Computed values

formula & symmetry & functional & result \\
\hline
NaTl3Nb4O9(PO4)2 & Ama2 & r2SCAN shifted to the HSE06 gap & refractive index for 589 nm light polarised parallel to the a-axis 2.23; nb(589 nm) 2.18; refractive index n in the crystallographic c direction at λ = 589 nm 2.15 \\
Ca2Ga2Sn & Cmmm & r²SCAN & shear modulus of elasticity 29.0 GPa; elastic modulus (E) 71.4 GPa; Poisson's ratio ν 0.23; mass per unit volume 4.72 g/cc; bulk modulus 41.9 GPa; universal anisotropy 0.84 \\